Compound  Space group  Method  ρ [g/cm^3]  Formation energy ΔE_cp relative to the most competing phases [meV atom⁻¹]  Cohesion energy [eV per atom]
LiYTiO4  P4/nmm, no. 129  r2SCAN meta-GGA  4.31  49  6.43